Calculated properties

K2Sr14Ge3Te9 (space group P1) | r²SCAN+rVV10 | volume per atom 34 Å³ per atom
K2MgBeP2 (space group Ibam) | r2SCAN | volume per atom 22 Å³ per atom
YAgP2S6 (space group Cc) | r²SCAN+U+rVV10 | volume per atom 23 Å³ per atom
Pd4Ag3Hg (space group C2/m) | r2SCAN | volume per atom 16 Å³ per atom
Hg2ZnO3 (space group Cmc2_1) | r2SCAN | volume per atom 15 Å³ per atom
Be2InPN4 (space group I-42m) | r²SCAN+rVV10 | volume per atom 9 Å³ per atom
Ca2Pb2YInTe6 (space group C2/m) | r2SCAN | volume per atom 34 Å³ per atom
Na2Ni2Mo3O12 (space group Pna2_1) | r²SCAN+U | volume per atom 13 Å³ per atom